Calculated properties

formula & case & functional & remark & result \\
\hline
gaseous AlMe2(vinyl) & name: dimethyl(vinyl)aluminium & ωB97M-V//ωB97X-D3(BJ) & the ion is at best metastable & Al 3p share of the extra electron's orbital in the relaxed anion 53 %; Al 3s share of the extra electron's orbital in the relaxed anion 14 %; C 2p share of the extra electron's orbital in the relaxed anion 10 %; H 1s share of the extra electron's orbital in the relaxed anion 6 %; share of the extra electron's orbital in the relaxed anion that lies outside the free atoms' occupied shells 14 %; root-mean-square radius of the extra electron's orbital in the relaxed anion 2.6 Å \\
gaseous AlH(SiMe3) & name: hydrido(trimethylsilyl)aluminium & ωB97M-V//ωB97X-D3(BJ) & - & Al 3p share of the extra electron's orbital in the relaxed anion 52 %; Al 3s share of the extra electron's orbital in the relaxed anion 25 %; Si 3p share of the extra electron's orbital in the relaxed anion 8 %; share of the extra electron's orbital in the relaxed anion that lies outside the free atoms' occupied shells 4 %; root-mean-square radius of the extra electron's orbital in the relaxed anion 2.2 Å \\
gaseous AlHMe & name: hydrido(methyl)aluminium & ωB97M-V//ωB97X-D3(BJ) & - & Al 3p share of the extra electron's orbital in the relaxed anion 47 %; Al 3s share of the extra electron's orbital in the relaxed anion 31 %; H 1s share of the extra electron's orbital in the relaxed anion 9 %; C 2p share of the extra electron's orbital in the relaxed anion 6 %; share of the extra electron's orbital in the relaxed anion that lies outside the free atoms' occupied shells 6 %; root-mean-square radius of the extra electron's orbital in the relaxed anion 2.1 Å \\
gaseous Al(SiH3)Cl2 & name: dichloro(silyl)aluminium & ωB97M-V//ωB97X-D3(BJ) & - & Al 3p share of the extra electron's orbital in the relaxed anion 40 %; Al 3s share of the extra electron's orbital in the relaxed anion 24 %; Cl 3p share of the extra electron's orbital in the relaxed anion 12 %; Si 3p share of the extra electron's orbital in the relaxed anion 6 %; H 1s share of the extra electron's orbital in the relaxed anion 4 %; share of the extra electron's orbital in the relaxed anion that lies outside the free atoms' occupied shells 10 % \\
gaseous AlMe(SiH3) & name: methyl(silyl)aluminium & ωB97M-V//ωB97X-D3(BJ) & - & Al 3p share of the extra electron's orbital in the relaxed anion 38 %; Al 3s share of the extra electron's orbital in the relaxed anion 32 %; Si 3p share of the extra electron's orbital in the relaxed anion 7 %; H 1s share of the extra electron's orbital in the relaxed anion 7 %; C 2p share of the extra electron's orbital in the relaxed anion 4 %; share of the extra electron's orbital in the relaxed anion that lies outside the free atoms' occupied shells 7 % \\
gaseous AlH(NHtBu) & name: (tert-butylamido)hydridoaluminium & ωB97M-V//ωB97X-D3(BJ) & - & Al 3p share of the extra electron's orbital in the relaxed anion 49 %; Al 3s share of the extra electron's orbital in the relaxed anion 33 %; H 1s share of the extra electron's orbital in the relaxed anion 10 %; root-mean-square radius of the extra electron's orbital in the relaxed anion 2.0 Å \\
gaseous AlMe(NiPr2) & name: (diisopropylamido)(methyl)aluminium & ωB97M-V//ωB97X-D3(BJ) & - & Al 3p share of the extra electron's orbital in the relaxed anion 40 %; Al 3s share of the extra electron's orbital in the relaxed anion 36 %; C 2p share of the extra electron's orbital in the relaxed anion 9 %; share of the extra electron's orbital in the relaxed anion that lies outside the free atoms' occupied shells 6 %; root-mean-square radius of the extra electron's orbital in the relaxed anion 2.1 Å \\
gaseous AlMe2(NH2) & name: amidodimethylaluminium & ωB97M-V//ωB97X-D3(BJ) & more diffuse functions might bind the anion more; the ion is at best metastable & Al 3p share of the extra electron's orbital in the relaxed anion 36 %; Al 3s share of the extra electron's orbital in the relaxed anion 14 %; H 1s share of the extra electron's orbital in the relaxed anion 7 %; N 2p share of the extra electron's orbital in the relaxed anion 6 %; C 2s share of the extra electron's orbital in the relaxed anion 4 %; share of the extra electron's orbital in the relaxed anion that lies outside the free atoms' occupied shells 31 % \\
gaseous Al(NCO)3 & name: tris(isocyanato)aluminium & ωB97M-V//ωB97X-D3(BJ) & - & Al 3p share of the extra electron's orbital in the relaxed anion 40 %; Al 3s share of the extra electron's orbital in the relaxed anion 34 %; N 2p share of the extra electron's orbital in the relaxed anion 6 %; C 2p share of the extra electron's orbital in the relaxed anion 5 %; O 2p share of the extra electron's orbital in the relaxed anion 4 %; share of the extra electron's orbital in the relaxed anion that lies outside the free atoms' occupied shells 6 % \\